Simulation summary

Task: estimate the DFT (r2SCAN) result for K2Sb4O11 [R-3c].
Answer: net magnetic moment 0.00 μB per atom

Q: What does DFT (r2SCAN) give for ThRuTe [F-43m]?
A: The density is 10.26 g/cm³, the energy above competing phases is 95 meV/atom and the cohesive energy is 5.68 eV/atom.

Task: estimate the r2SCAN+rVV10 result for RbLi2Bi3Te3S3 [C2/m].
Answer: volume 30.4 Å³ per atom

Task: estimate the DFT (r2SCAN) result for Hf4ZnGa11 [P4mm].
Answer: formation energy -0.40 eV per atom

Q: What does r2SCAN+U give for Ba2LaFe3O8 [P4/mmm]?
A: The shear modulus is 72 GPa and the Young's modulus is 184 GPa.

Q: What does DFT (r2SCAN) give for Ba3Cu4Si2 [P-62m]?
A: The volume is 25.2 Å³ per atom.

Q: What does DFT (r2SCAN) give for the (0001) surface of Pd2Ta5Mo2N6 [R3m] (remark: on (0001), with the saddle 0.12 eV below the gas)?
A: The barrier to splitting gaseous H2 in r2SCAN is 0 eV.

Task: estimate the DFT (r2SCAN) result for CaCoSi2 [R-3m].
Answer: shear modulus 56 GPa and Young's modulus 140 GPa

Q: What does DFT (r2SCAN) give for Pt2In3 [P-3m1]?
A: The bulk modulus is 124 GPa.

Q: What does r2SCAN+rVV10 give for tantalum oxide triiodide [P63/mcm]?
A: The density is 5.12 g/cm³, the energy above competing phases is 62 meV/atom and the cohesive energy is 4.31 eV/atom.

Q: What does DFT (r2SCAN) give for Li2MgZr2N4 [R-3m]?
A: The density is 4.77 g/cm³, the energy above competing phases is 9 meV/atom and the cohesive energy is 5.37 eV/atom.

Task: estimate the DFT (r2SCAN) result for Ti8Ga4Ge12H [Cm] (NSP calculation).
Answer: volume 15.4 Å³ per atom